DFT results

At the r2SCAN level, Ta<sub>5</sub>W<sub>4</sub>Mo [P4/mmm] shows a V/N of 17 Å³ per atom.
According to HSE06, Mn5Fe7Co2Ge2 [Pm] has a magnetic moment of 2.6 μ_B/atom.
At the N12 level, neutral Mo on the Ti site in Ti<sub>2</sub>MoCu [Fm-3m] (32-atom cell, chemical potentials of the pure elements) (remark: doubtful: it includes the strain energy of another functional's geometry) shows a defect formation energy of 0.7 eV.
According to PET-OMat-S (machine-learned potential), MgCu<sub>2</sub>Zn<sub>4</sub> [I4/mmm] has a compression modulus of 88 GPa.